{"compound": "TaAsS2", "space_group": "R-3m", "method": "DFT-r2SCAN", "density ρ [g/cc]": 6.04, "signed distance to the hull of all other phases (positive above) [meV atom⁻¹]": 18, "atomisation energy per atom [eV atom⁻¹]": 5.07, "DOS(EF) [per eV per atom]": 0.50}